Computed values

CuAsTe (Pbcn, No. 60), using the CuAsSe cell parameters
functional: DFT-HSE06
calculated bandgap: 0.00 eV

bismuthinite (Bi$_{2}$S$_{3}$) (Pnma, No. 62), -3% uniaxial deformation along [001], cell otherwise fixed
functional: revTPSS
calculated bandgap: 1.33 eV
expt.: unstrained Bi2S3 (Pnma): band gap = 1.3 eV (298 K)

Sc2Co3Si (P63/mmc)
functional: SOGGA
calculated bandgap: 0.00 eV

Hg$_{6}$ZnCd$_{5}$Se$_{4}$Te$_{8}$ (Fmm2, No. 42), applied [100]–[010] shear of +1.2%
functional: SOGGA11
calculated bandgap: 0.61 eV